DFT results

When monoclinic AgAsO$_{2}$(001) in C2, No. 5 (12.6 Å film) is calculated with PBE, the electron affinity χ is 2.79 eV.

When wurtzite AlN(10$\bar{1}$0) (13.5 Å film) is calculated with PBEsol, the electron affinity χ is 2.98 eV. Experimentally, AlN (P63mc) has an electron affinity of 1.9 eV.

When a neutral Pb vacancy in a sheet of PbGeS3 (20-atom cell) is calculated with PBEsol (remark: doubtful), the electron affinity χ is 5.35 eV.

When ilmenite KSbO$_{3}$(10$\bar{1}$1) (4.5 Å film) is calculated with r2SCAN+D3(BJ), the electron affinity χ is 2.75 eV.

When B1 ZnO(001) (10.8 Å film) is calculated with PBE, the electron affinity χ is 4.47 eV. In the lab, ZnO (phase not stated) shows an electron affinity of 4.1 eV (from conduction band level relative to vacuum).

We ran PBE on CuPt-ordered Ga$_{2}$AsSb(11$\bar{2}$0) (4.2 Å film) and found that its electron affinity χ is 3.84 eV.

When cuprite Cu$_{2}$O(111) (7.3 Å film) is calculated with r2SCAN, the electron affinity χ is 4.12 eV. In the lab, Cu2O (cuprite, Pn-3m) shows an electron affinity of 3.1 eV (300 K, approximate value).

When a sheet of monoclinic hafnium zirconium titanium selenide (HfZr$_{2}$TiSe$_{8}$) in P2/m, No. 10 (1 layer) is calculated with r2SCAN+D3(BJ), the electron affinity χ is 5.35 eV.

We ran HSE06@PBE on rutile SnO$_{2}$(100) in P4$_{2}$/mnm, No. 136 (7.2 Å film) and found that its electron affinity χ is 6.15 eV. As measured, SnO2 (P42/mnm) has an electron affinity of 4.8 eV.

We ran PBEsol on trigonal InAlAsSb(11$\bar{2}$0) in P3m1, No. 156 (4.3 Å film) and found that its electron affinity χ is 3.73 eV.

When the (0001) surface of ilmenite-type ZnSnO3 in R-3 (14.0 Å film) is calculated with PBEsol, the electron affinity χ is 5.06 eV.

When the (110) surface of CaCl2 in Fm-3m (11.7 Å film) is calculated with PBEsol, the electron affinity χ is 1.79 eV.